formula, symmetry, system, theory, calculated bandgap energy [eV]
(001) In2S2Se surface, C2/c, 6.0 Å thick layer, LDA, 0.79
Y8Ti, I4/mmm, -, PBEsol, 0.00
Nb2Ni7, C2/m, "(001) surface, 11.7 Å film", HSE06, 0.00
(101) Ti5RhSb2 surface, I4/mcm, 9.2 Å thick layer, r2SCAN, 0.00
Pd7Cu5, -, "slab cut parallel to the (100) plane, thickness ≈ 7 Å, indexed as {10-10} in the underlying hexagonal cell, Li substituted for the outermost Cu", r2SCAN, 0.00
MgAu2F8, C2/m, "two-dimensional structure, 2 monolayers", vdW-DF3-opt2, 1.93
LaPt4CuGa2, R-3m, "(11-20) surface, 4.2 Å film", r2SCAN+SOC, 0.00
Sn2PtSe6, P-31m, -, HSE12, 1.74
HfPt2S2Se4, C2/m, -, HISS+SOC, 1.58
CoSeBr, Pmmn, "two-dimensional structure, 2 monolayers", LDA, 0.00
Pt, -, "slab cut parallel to the (111) plane, roughly 9 Å in thickness, outermost Pt sites occupied by Co", HSE06, 0.00
Y4GaAu3, Cm, -, HSE06, 0.00
CaMgTeSO8, P3m1, -, HSE06, 4.68
(11-20) RbNbCl6 surface, R-3, 9.4 Å thick layer, MS0, 2.79
(110) Fe3Pt2Pd surface, P4/mmm, 7.6 Å thick layer, HISS, 0.00
Sr2TeBr2, R-3m, -, HSE06+D3, 3.69
Li3LaAs2, P-3m1, "(10-10) surface, 11.2 Å film", HSE12s, 0.72
VO2, -, "(110) film, about 13 Å thick", PBEsol, 0.00
Cu2C2N2SeS, Cm, -, HSE06, 3.31
BaSnNb2O8, C2/m, -, HSE03, 5.64
LaSc2In3, P4/mmm, -, LDA, 0.00
TaRhCoZn, I-4m2, "(100) surface, 6.0 Å film", HSE06, 0.00
BiIn3S6, P2_1/m, -, revTPSS, 1.73
(10-10) Zr6PdSe2 surface, P-62m, 6.4 Å thick layer, HSE06, 0.00
La3Bi2Te, P-3m1, -, r2SCAN, 0.00
ordered W2.5Mo0.5Ni, P-4m2, -, HSE06, 0.00
Rh2AgZn3, P4/mmm, -, r2SCAN+SOC, 0.00
(110) HfPdZn2 surface, F-43m, 6.7 Å thick layer, r2SCAN, 0.00
(001) Ag4SnSe5 surface, I4/m, 5.5 Å thick layer, r2SCAN, 0.00
YTaN2, P6_3/mmc, -, r2SCAN, 0.00
PbTe2, Pnnm, -, HSE06, 0.83
rock-salt TaC, Fm-3m, "(001) surface, 8.9 Å film", LDA, 0.00